formula  space group  method  bulk modulus B [GPa]
Al<sub>3</sub>N<sub>4</sub>Ta  P6<sub>3</sub>mc  r2SCAN  237